DFT results

[transition-state theory on HSE06-D3(BJ)//r2SCAN+rVV10] amorphous SiO2 with 4.1 OH per nm², pentakis(dimethylamido)tantalum adsorbed on a full inhibitor layer of bis(dimethylamino)dimethylsilane (bound by SiMe2(NMe2)2 + H* → SiC4H12N* + C2H7N; 2.1 per nm²), 1.45 nm² cell, gas at 10 Pa (remark: not checked against measurements; one patch of a glass that a learned potential made; the slab has a lower form; with estimated vibrations): log₁₀ of the equilibrium fractional surface coverage of the undissociated molecule at 250 °C, reactions excluded = -8.2